r2SCAN+D4 predicts that triclinic C6H2B2Cl2O4 (P-1, no. 2) (remark: doubtful) has a reciprocal of the direction-averaged inverse hole effective mass of 2.059 m_0.

GGA-PBEsol gives trigonal Ge5SnS5Se (P3m1, no. 156) (at a pressure of 3 GPa) a relative volume variation of -4.788 %.

r²SCAN predicts that cubic Ir7Hg (Fm-3m, no. 225) (remark: doubtful) has a density of states N(E) averaged over approximately EF ± 0.2 eV of 0.969 states/eV per atom.

BEEF-vdW gives tetragonal Ba2ScFeO6 (P4/mmm, no. 123) (parallel spins) a magnetic moment per atom of 0.3 μB/atom.

BEEF-vdW gives rhombohedral Mg7S3Te4 (R3m, no. 160) (remark: doubtful: it includes the strain energy of another functional's geometry) a formation energy from the elements of -1.1 eV per atom.

HSE predicts that rhombohedral In4Ga3P3As4 (R3m, no. 160) (at a pressure of 1.5 GPa) has a cell volume per atom of 24 Å^3/atom.

GGA-PBEsol predicts that Sn3PbO8 (Pm) (+2% biaxial strain in the (001) plane) (remark: doubtful: two programs disagree under PBEsol) has a 50th-percentile optical transition energy of 6.177 eV.

MACE-MPA-0 (machine-learned potential) gives trigonal Fe3Co3Ni4 (P3m1, no. 156) a C44 of 55.56 GPa, a VRH Poisson's ratio of 0.326, a longitudinal wave speed cL in a polycrystal of 5.635 km s⁻¹, a transverse sound velocity vt of the polycrystalline aggregate of 2.865 km s⁻¹ and a θD from elastic constants of 426.0 K.

MACE-MPA-0 (machine-learned potential) predicts that trigonal ordered SrCd0.5Zn0.5OS (P3m1, no. 156) has a cell volume per atom of 21 Å^3/atom.

SCAN+rVV10 gives rhombohedral C3H12AlN (R3m, no. 160) (with the lattice vectors of C3H12GaN) a conduction-band effective mass of 1.63 m_0.

vdW-DF-cx gives monoclinic HfPtSe4 (C2/m, no. 12) a formation energy from the elements of -0.8 eV per atom.

r²SCAN predicts that rhombohedral MgVBr6 (R-3, no. 148) (-1.5% isotropic strain within the (0001) plane) has a magnetic moment per atom of 0.1 μB/atom.